outward diffusion of B at the ferromagnetic Co(0001) surface, 2.1 B atoms/nm², from its most stable site up to 2.15 Å deep to that on the surface
functional: r2SCAN+rVV10 + harmonic transition-state theory on rescaled rev-vdW-DF2 geometries and vibrations
remark: not checked against measurements
log10 of the rate coefficient in 1/s at 200 °C: -6.9
log10 of the rate coefficient in 1/s at 300 °C: -3.5
log10 of the rate coefficient in 1/s at 400 °C: -1.0